Calculated properties

diffusion of the interstitial H along the (211) twin boundary in θ-CuAl2 | RPBE (remark: not checked against measurements) | diffusion barrier along [01-1] 0.48 eV | migration energy in the plane, orthogonal to [01-1] 0.48 eV | excess migration barrier over bulk for the easiest direction 0.36 eV | migration barrier in the easiest direction minus the bulk's, plus the segregation energy 0.31 eV